With rVV10, we obtain for monoclinic VOCl2Br [C2/m] (remark: without LO-TO splitting) a maximum zone-center phonon frequency (no LO-TO splitting) of 390 cm-1. Calculations on tetragonal BaGa4Si3 (barium gallium silicide) [P4/mmm] (keeping the BaGa4Al3 lattice) with DFT-PBEsol yield an ab-plane electron-phonon resistivity at 300 K of 22.20 micro-ohm cm, a c-axis ρe-ph at 300 K of 49.94 micro-ohm cm, an electron-phonon mass enhancement parameter λ of 0.794 and an electronic mean free path at T = 300 K of 5.558 nm.